r2SCAN gives the La-Pd-Al compound LaPd₃Al₅ [No. 63] a plasma frequency of 4.04 eV, a rms Fermi velocity of 5.38 ×10⁵ m/s, a resistivity times mean free path of 17.6 ×10⁻¹⁶ Ω m², a lowest plasma frequency of 2.69 eV, a highest plasma frequency of 5.18 eV and a resistivity times mean free path along best axis of 11.6 ×10⁻¹⁶ Ω m².

r2SCAN predicts that the Pt-Zn compound Pt₃Zn [No. 12] has a plasma frequency of 5.81 eV, a rms Fermi velocity of 4.89 ×10⁵ m/s, a resistivity times mean free path of 8.05 ×10⁻¹⁶ Ω m², a lowest plasma frequency of 4.62 eV, a highest plasma frequency of 7.31 eV and a resistivity times mean free path along best axis of 5.11 ×10⁻¹⁶ Ω m².